Calculated properties

Within LAK on r²SCAN geometries, cubic BN (F-43m) with Si on 3.12% of the N sites (2.7×10²¹ cm⁻³) (periodic array of neutral dopants, at the undoped r2SCAN lattice, site symmetry 3m, no spin-orbit coupling) (remark: not checked against measurements; another form is close in energy, and other methods may prefer it) is found to have a band velocity relative to the undoped band's (corrected for the array's band folding, valence band, at the level that one hole per dopant would reach) of 0.81, a spectral weight kept by the unfolded band (valence band, at the level that one hole per dopant would reach) of 66 %, a share of the band on Si (valence band, at the level that one hole per dopant would reach) of 1.5 % and a share of the band on the replaced atom before doping (valence band, at the level that one hole per dopant would reach) of 2.6 %.
Within r²SCAN-D4//ωB97X-D3(BJ), the metathesis reaction AlH(C2H5)2 + SiH4 → AlH2(C2H5) + SiH3CH2CH3 in the gas phase (remark: not checked against measurements) is found to have a reaction enthalpy at 298 K of -1.9 kJ/mol.
an unsupported 8-cation-layer (011) slab cleaved from ferroelectric o-Hf0.5Zr0.5O2 (Pca21) (polar axis along c, alternating Hf and Zr planes, 3 HCl adsorbed per 37 Å² surface cell on each side) was studied in LDA on r²SCAN+rVV10 geometries (remark: not checked against measurements; includes the effect of the field from its faces' net charge; it may have no barrier to the lower form; only metastable), where its excess energy per surface area (mean of both faces, relative to the crystal and free HCl at 0 K) equals -0.365 J/m² and its energy relative to the bulk monoclinic (P21/c) phase and free HCl at 0 K equals -63.4 meV per cation.
A Ga atom (bonded to 4 O; 3.04 Å from the defect) at an O vacancy (charge +2; the missing O was bonded to 2 Ga and 1 Zn; nearest metals Ga at 2.2 Å, Zn at 2.5 Å, Ga at 2.9 Å, Ga at 3.0 Å and Ga at 3.2 Å) in amorphous mixed oxide of indium, gallium and zinc in the atomic proportions 1:4:1 was studied in LAK on r²SCAN geometries (remark: such values missed their lab check; a learned potential made the glass; includes a lasting rearrangement of the glass), where its quadrupole coupling C_Q of ⁷¹Ga equals -8.7 MHz.
Within r2SCAN, a free-standing 1.7 nm thick (100) film of AuAl2 [Fm-3m] (11 atomic layers, both faces Al-terminated, 300 K, current along [011], by projection on atomic spheres) is found to have a share of the ballistic conductance (layer 1 from the top, Al) of 11.2 %, a share of the ballistic conductance (layer 2 from the top, Au) of 10.8 %, a share of the ballistic conductance (layer 3 from the top, Al) of 6.6 %, a share of the ballistic conductance (layer 4 from the top, Au) of 10.4 %, a share of the ballistic conductance (layer 5 from the top, Al) of 5.9 % and a share of the ballistic conductance (layer 6 from the top, Au) of 10.2 %.
Within r2SCAN, an unsupported (010) film with a thickness of 1.24 nm, made of TiSi2 [Fddd] (shortest axis: a, longest axis: c, atomic layers: 18, termination: Si on both faces (cut 0.72 Å above the next Ti layer), top-face adsorbate: ordered O, coverage: 4.9 atoms/nm²) is found to have a height of O above the film's highest atom of 0.80 Å, a shortest distance from adsorbed O to Si of 1.66 Å and a shortest distance from adsorbed O to Ti of 1.86 Å.
the protolysis reaction AlH(CH3)2(g) + CH3CH(CH3)OH(g) → Al(CH3CH(CH3)O)(CH3)2(g) + H2(g) was studied in CCSD(T)//ωB97X-D3(BJ), where its reaction enthalpy at 298 K equals -135.4 kJ/mol.
An O atom (bonded to 1 In and 2 Zn; to 4 Zn without the defect; 1.76 Å from the defect) at an O vacancy (charge +2; the missing O was bonded to 2 In and 2 Zn; nearest metals In at 2.2 Å, Zn at 2.2 Å, In at 2.4 Å, Zn at 2.5 Å and Zn at 3.2 Å) in amorphous In-Zn oxide (In:Zn = 1:5) was studied in HSE06 on r²SCAN geometries (remark: such values missed their lab check; a learned potential made the glass; the structure isn't a minimum in HSE06; the sign means little, as η is near 1), where its quadrupole coupling C_Q of ¹⁷O equals 3.26 MHz.
The band of the symmetric N-H stretch of weakly hydrogen-bonded NH2 bonded to Si (5 modes per cell) at the reacting site before the step N-MoF5* + N2H4 → N-MoF4(NHNH2)* + HF (earlier: MoF6 binds at N-H and loses F as HF; one surface proton had also moved) on (0001)-oriented β-Si3N4 with 6.0 NH2 and 6.0 NH surface species per nm² (in-plane cell area of 1.5 nm²) was studied in rev-vdW-DF2 (remark: such values missed their lab check in r2SCAN+rVV10), where its harmonic wavenumber (intensity-weighted mean) equals 3410 cm-1.
Within HSE06-D3(BJ)//r²SCAN+rVV10, the reaction CCl4(g) → CCl3* + Cl* (dissociative adsorption; CCl3 goes to the P atom and Cl to the In atom) at the two atoms of one dimer (bare In and bare P) on clean (2×4)-reconstructed (001) surface of InP with mixed dimers (A = 2.77 nm² per surface cell) (remark: not checked against measurements) is found to have an adsorption energy before reaction (negative if bound) of -0.50 eV and a reaction energy (from the separated reactants to the product) of -2.56 eV.
Within r2SCAN, interstitial Na at the Si core of the basal 90° Shockley partial in SiC [P63mc] (4H polytype, Burgers vector 1/3⟨1-100⟩, line along ⟨11-20⟩, glide plane (0001), core structure: glide set, with the single-period reconstruction, one defect per 12.3 Å of line) (remark: this method missed its lab check in Si; the clean core has a lower form, which was corrected for) is found to have a binding energy to the dislocation (positive if they attract, Fermi level 0.51 eV above the valence band) of 1.93 eV and a binding energy to the dislocation (positive if they attract, Fermi level 2.07 eV above the valence band) of 1.94 eV.
Within optB88-vdW on rev-vdW-DF2 geometries, an ordered monolayer of the phosphonic acid C12H11O3P (R-PO(OH)2 → RPO3H* + H*, R = biphenyl-4-yl, H* on a surface anion) on bare rutile SnO2(110) (4.66 molecules per nm², 2 per cell) (remark: this kind of calculation missed its lab check; sensitive to the slab's thickness; such changes were mostly too negative; not every molecule is bonded to the surface; protons moved, so the layer isn't quite the equation's product) is found to have a change in work function on coating (the step in the vacuum level, with no band bending) of -2.58 eV.